According to DFT-r2SCAN, BiMg2RhO6 (R3, #146) has a field gradient Vzz (Bi) of 4.62 ×10²¹ V/m², a field gradient's asymmetry (Bi) of 0.00, a quadrupole coupling size (Bi) of 47.2 MHz, a highest NQR line (Bi) of 7.87 MHz, a field gradient Vzz (Rh) of -1.95 ×10²¹ V/m² and a field gradient's asymmetry (Rh) of 0.00.
At the DFT-r2SCAN level, CeCuSn (P6_3mc, #186) shows a field gradient Vzz (Cu) of 2.68 ×10²¹ V/m², a field gradient's asymmetry (Cu) of 0.00, a quadrupole coupling size (Cu) of 14.2 MHz, a highest NQR line (Cu) of 7.12 MHz, a field gradient Vzz (Sn) of 4.91 ×10²¹ V/m² and a field gradient's asymmetry (Sn) of 0.02.
According to DFT-r2SCAN, Sc2CoNi3 (R-3m, #166) has a field gradient Vzz (Sc) of 0.50 ×10²¹ V/m², a field gradient's asymmetry (Sc) of 0.00, a quadrupole coupling size (Sc) of 2.66 MHz, a highest NQR line (Sc) of 0.571 MHz, a field gradient Vzz (Co) of 1.87 ×10²¹ V/m² and a field gradient's asymmetry (Co) of 0.00.
According to DFT-r2SCAN, Y5Ni2Al (I4/mcm, #140) has a field gradient Vzz (Ni) of -4.25 ×10²¹ V/m², a field gradient's asymmetry (Ni) of 0.03, a quadrupole coupling size (Ni) of 16.7 MHz, a highest NQR line (Ni) of 8.33 MHz, a field gradient Vzz (Al) of -0.97 ×10²¹ V/m² and a field gradient's asymmetry (Al) of 0.00.
At the DFT-r2SCAN level, Sc3MoN4 (P2/c, #13) shows a field gradient Vzz (Mo) of 2.93 ×10²¹ V/m², a field gradient's asymmetry (Mo) of 0.25, a quadrupole coupling size (Mo) of 1.56 MHz and a highest NQR line (Mo) of 0.462 MHz.
At the DFT-r2SCAN level, V2RhIr (Amm2) shows a field gradient Vzz (V) of -3.73 ×10²¹ V/m², a field gradient's asymmetry (V) of 0.35, a quadrupole coupling size (V) of 4.68 MHz, a highest NQR line (V) of 0.991 MHz, a field gradient Vzz (Rh) of -1.57 ×10²¹ V/m² and a field gradient's asymmetry (Rh) of 0.63.
According to r2SCAN+rVV10, Cs3Rb3CaCl8 (R-3m) has a field gradient Vzz (Cs) of -7.37 ×10²¹ V/m², a field gradient's asymmetry (Cs) of 0.72, a quadrupole coupling size (Cs) of 0.611 MHz, a highest NQR line (Cs) of 0.124 MHz, a field gradient Vzz (Rb) of 3.32 ×10²¹ V/m² and a field gradient's asymmetry (Rb) of 0.52.
According to r2SCAN+rVV10, Hg4CdSe5 (I-4m2) has a field gradient Vzz (Cd) of 0.61 ×10²¹ V/m² and a field gradient's asymmetry (Cd) of 0.00.
At the DFT-r2SCAN level, LaCo2Sn2 (C2/m, #12) shows a field gradient Vzz (La) of 3.92 ×10²¹ V/m², a field gradient's asymmetry (La) of 0.37, a quadrupole coupling size (La) of 19.5 MHz and a highest NQR line (La) of 4.13 MHz.
According to r2SCAN+rVV10, C20H19N (P-1) has a field gradient Vzz (N) of -9.64 ×10²¹ V/m², a field gradient's asymmetry (N) of 0.23, a quadrupole coupling size (N) of 4.77 MHz and a highest NQR line (N) of 3.85 MHz.
According to r2SCAN+rVV10, Cs3Ac2NpTe6 (C2/m, #12) has a field gradient Vzz (Ac) of 6.25 ×10²¹ V/m² and a field gradient's asymmetry (Ac) of 0.12.
At the r2SCAN+rVV10 level, La4GeAs2 (I-42d, #122) shows a field gradient Vzz (La) of -6.74 ×10²¹ V/m², a field gradient's asymmetry (La) of 0.36, a quadrupole coupling size (La) of 33.6 MHz, a highest NQR line (La) of 7.10 MHz, a field gradient Vzz (Ge) of 2.57 ×10²¹ V/m² and a field gradient's asymmetry (Ge) of 0.00.
According to DFT-r2SCAN, Pd4SnSb3 (Imm2, #44) has a field gradient Vzz (Sn) of 6.79 ×10²¹ V/m² and a field gradient's asymmetry (Sn) of 0.04.
At the r2SCAN+rVV10 level, CsAgBiBr5 (C2/c, #15) shows a field gradient Vzz (Bi) of 14.5 ×10²¹ V/m², a field gradient's asymmetry (Bi) of 0.18, a quadrupole coupling size (Bi) of 148 MHz and a highest NQR line (Bi) of 24.7 MHz.
At the DFT-r2SCAN level, W2Co5Rh (Amm2, #38) shows a field gradient Vzz (Rh) of 2.61 ×10²¹ V/m² and a field gradient's asymmetry (Rh) of 0.69.
According to DFT-r2SCAN, Sm3Ga (Pm-3m, #221) has a field gradient Vzz (Ga) of 0.00 ×10²¹ V/m².